First-principles data

When an O atom (bonded to 3 Ga; 2.70 Å from the defect) at interstitial H (charge -1; as H on metal; nearest metals Ga at 1.5 Å, Ga at 2.6 Å, Ga at 2.6 Å, Ga at 2.7 Å and Ga at 3.4 Å) in non-crystalline Ga2O3 is calculated with HSE06 on r2SCAN geometries (remark: such values missed their lab check; a learned potential made the glass; usually not the lowest form at this charge), the ¹⁷O QCC (C_Q) is 4.15 MHz. We ran HSE06 on r2SCAN geometries on an O atom (bonded to 2 In, 1 Ga and 1 Zn; 3.42 Å from the defect) at an O vacancy holding one H (charge -1; as H on metal; the missing O was bonded to 3 In and 1 Zn; nearest metals In at 1.8 Å, In at 2.2 Å, Zn at 2.2 Å, In at 2.3 Å and Zn at 3.7 Å) in In-Ga-Zn oxide (amorphous, 2:1:2 metal atomic ratio) (remark: such values missed their lab check; a learned potential made the glass; it may ionize in a larger cell; metals trap two of the electrons, and in HSE06 such forms are almost never as stable as charge +1) and found that its ¹⁷O QCC (C_Q) is -2.35 MHz. When an O atom (bonded to 1 In, 1 Ga and 2 Zn; 2.80 Å from the defect) at interstitial H (charge +1; as a hydroxyl; nearest metals Ga at 2.3 Å, Ga at 2.6 Å, In at 2.8 Å, Zn at 2.9 Å and In at 3.0 Å) in a-InGaZnO4 cooled at a rate of 3 × 10¹² K/s is calculated with HSE06 on r2SCAN geometries (remark: such values missed their lab check; a learned potential made the glass; includes a lasting rearrangement of the glass), the ¹⁷O QCC (C_Q) is 3.24 MHz. When an O atom (bonded to 1 Ga and 2 Zn; 3.18 Å from the defect) at interstitial H (charge -1; as a hydroxyl; nearest metals Zn at 2.4 Å, Zn at 2.4 Å, Zn at 2.6 Å, Zn at 2.7 Å and Zn at 3.2 Å) in Ga-Zn-O in the amorphous phase (Ga:Zn at. ratio 1:1) is calculated with LAK on r2SCAN geometries (remark: such values missed their lab check; a learned potential made the glass; metals trap two of the electrons; includes a lasting rearrangement of the glass), the ¹⁷O QCC (C_Q) is 4.56 MHz.